Calculated properties

At the r2SCAN+rVV10 level, an F atom (bonded to Ge of the surface; accepting an H bond from O) of reacted XeF2 (split into Xe (with no bond to the surface) and 2 × F (on Ge)) on dimerized Ge(100) (2×1) fully covered by OH/H pairs, one per dimer, with the OH groups in line along one side of the row (areal coverage of 0.78 per square nanometer) (remark: other products may be lower) shows an adsorbate–surface F–Ge bond length of 1.82 Å, a H-to-acceptor distance in the hydrogen bond received from oxygen of 2.06 Å and a height above the topmost non-hydrogen atom of the adsorbate-free surface of -1.4 Å.